DFT results

r2SCAN+rVV10 shifted to the HSE06 gap predicts that C10H22Br2N2 (C2/c) has a long-wavelength refractive index of 1.64, a high-frequency dielectric constant of 2.69, a refractive index at a wavelength of 589 nm of 1.66, a birefringence in the long-wavelength limit of 0.033, a Δn at 589 nm of 0.035 and a reciprocal dispersive power of 51.